Q: What does r2SCAN meta-GGA give for monoclinic Pt2Pd5Fe2 (Cm)?
A: The maximum local magnetic moment is 3.53 μ_B, the saturation magnetization is 0.82 T, the magnitude of the spin polarisation of the Fermi-level density of states is 38 % and the energy gain of the FM state over the most stable alternative spin configuration is 46 meV per magnetic atom.

Q: What does DFT (PBEsol) give for Zr4N5Te (P-3m1)?
A: The ΔEf is -1.46 eV atom⁻¹.